Calculated properties

DFT (LDA) gives monoclinic SrCaPbSnO₆ (Cm) (remark: doubtful: it includes the strain energy of another functional's geometry) a mixing energy relative to Sr₂PbSnO₆ and Ca₂PbSnO₆ in the C2/m structure of 3.720 meV per atom.